tetragonal MoGeSi [I4mm] by DFT (PBEsol) → volume per atom 14.1 A^3/atom